First-principles data

* P4O7S [P-1]: r²SCAN+rVV10 m*_DOS (electrons) 2.4 m_e, Nc at 300 K 9.1e+19 cm^-3, energy difference between the first and second conduction bands 0.15 eV, hole effective mass 2.8 m_e, hole density-of-states effective mass 4.6 m_e, effective density of states for holes at T = 300 K 2.5e+20 cm^-3
* Pd2TeSe2 [P21/m]: r2SCAN cell volume per atom 23 Å3/atom
* CoNiCuGa [F-43m]: r2SCAN ΔHf -0.1 eV/atom
* Y₂NiB₁₀ [Pbam, No. 55]: r2SCAN elastic constant C44 82.1 GPa, elastic constant C55 87.6 GPa, elastic constant C66 207 GPa